Calculated properties

Q: What does HSE06 + spin-orbit coupling give for sample 2 of the contact of amorphous Ti0.50(Si,Ge)0.50 on Si0.5Ge0.5 with Ge replaced by S at plane 4, site 4 (3 Ge and 1 Si neighbours)?
A: The segregation energy relative to the bulk is -0.762 eV and the electron injection barrier shift is -0.387 eV.

Task: estimate the HSE06 + spin-orbit coupling result for the As-on-Si defect in atomic layer 4 (site 1, next to 4 Si atoms) of the Si/amorphous Zr0.50Si0.50 junction, sample 1.
Answer: segregation energy relative to the bulk -0.666 eV and electron injection barrier shift -0.918 eV

Task: estimate the r²SCAN (VASP, relaxed) result for the B-on-Si defect in atomic layer 4 (site 1, next to 4 Si atoms) of the Si/amorphous Ti0.50Si0.50 junction, sample 26.
Answer: segregation energy relative to the bulk -0.759 eV, electron injection barrier shift 0.537 eV and dopant-induced volume change -11.7 Å^3

Q: What does r²SCAN (VASP, relaxed) give for Sb for Si in plane 5 (site 4, with 4 Si as neighbours) at a contact of amorphous Ti0.50Si0.50 on Si, sample 14?
A: The segregation energy relative to the bulk is -0.439 eV, the electron injection barrier shift is -0.657 eV and the dopant-induced volume change is 7.57 Å^3.

Task: estimate the PET-MAD (a learned potential, unrelaxed) result for Se for Si in the film (site 19, with 7 Ti, 1 Ge and 1 Si as neighbours) at a contact of amorphous Ti0.50(Si,Ge)0.50 on Si0.5Ge0.5, wide sample 2.
Answer: segregation energy relative to the bulk -1.61 eV

Q: What does HSE06 + spin-orbit coupling give for the B-for-Ge substitution at plane 3, site 5 (2 Ge + 2 Si coordination) in wide sample 7 of the a-Ti0.50(Si,Ge)0.50-on-Si0.5Ge0.5 contact?
A: The segregation energy relative to the bulk is -0.544 eV and the electron injection barrier shift is 0.252 eV.

Task: estimate the HSE06 + spin-orbit coupling result for substitutional Sn on Si site 1 (4 Si neighbors) in the film of the amorphous Ti0.33Si0.67/Si contact (sample 3).
Answer: segregation energy relative to the bulk -0.265 eV and electron injection barrier shift 0.0425 eV

Q: What does r²SCAN (VASP, relaxed, spin orbit: False) give for Sb substituting for Si in atomic plane 4 of the interface between amorphous Ti0.50(Si,Ge)0.50 and Si0.5Ge0.5 (site 1, coordinated by 3 Ge and 1 Si, sample 9)?
A: The segregation energy relative to the bulk is -0.356 eV, the electron injection barrier shift is -0.589 eV and the dopant-induced volume change is 12.3 Å^3.

Q: What does r²SCAN (VASP, relaxed) give for the Al-on-Si defect in atomic layer 3 (site 1, next to 4 Si atoms) of the Si/amorphous Ti0.33Si0.67 junction, sample 2?
A: The segregation energy relative to the bulk is -0.346 eV, the electron injection barrier shift is 0.457 eV and the dopant-induced volume change is -1.05 Å^3.

Task: estimate the HSE06 + spin-orbit coupling result for an amorphous Ti0.50Si0.50 contact on Si (sample 22) with P at void site 3 of the film, next to 1 Ti and 6 Si atoms.
Answer: segregation energy relative to the bulk -0.545 eV and electron injection barrier shift -0.119 eV

Task: estimate the r²SCAN (our DFT code, unrelaxed) result for the Se-on-Si defect in atomic layer 2 (site 1, next to 4 Si atoms) of the Si/amorphous Ti0.50Si0.50 junction, sample 21.
Answer: segregation energy relative to the bulk -1.13 eV and electron injection barrier shift -0.721 eV

Task: estimate the HSE06 + spin-orbit coupling result for substitutional As on Ge site 2 (4 Ti, 1 Ge and 1 Si neighbors) in the amorphous Ti0.62(Si,Ge)0.38 contact film on Si0.5Ge0.5 (sample 2).
Answer: segregation energy relative to the bulk -1.51 eV and electron injection barrier shift -0.0823 eV